CsCaHClF (space group #47) / DFT (LDA) / K_0: 38 GPa
TaNb7P8 (space group Cmm2) / DFT-PBEsol / K_0: 205 GPa
Cu2Ta3NbSb6 (space group #42) / PET-OMAD-S (machine-learned potential) / K_0: 134 GPa
RbBa2TaO5 (space group #71) / DFT-PBEsol / K_0: 91 GPa
Ru4Rh3Ni (space group P-6m2) / DFT-PBEsol / K_0: 307 GPa
TaNi2P2 (space group #164) / DFT-PBEsol / K_0: 209 GPa
Hf5TiTe6 (space group #189) / PET-OMat-S (machine-learned potential) / K_0: 102 GPa
ZrTaAu8 (space group #65) / DFT (r2SCAN) / K_0: 152 GPa
La2Pd6Sn (space group #164) / PET-OMAD-S (machine-learned potential) / K_0: 108 GPa
Sc4Pd2Ag (space group #166) / DFT-PBEsol / K_0: 92 GPa
Co2Cu5Al (space group #25) / MACE-MPA-0 (machine-learned potential) / K_0: 138 GPa
Y5CS5 (space group #12) / DFT-PBEsol / K_0: 87 GPa
Y3LuS4Te2 (space group C2) / PET-OMat-S (machine-learned potential) / K_0: 46 GPa
Zr2Al (space group Cmcm) / DFT-PBEsol / K_0: 110 GPa
RuBiSb (space group #14) / DFT-PBEsol / K_0: 118 GPa
Ag7InSn2 (space group C2/m) / DFT-PBEsol / K_0: 94 GPa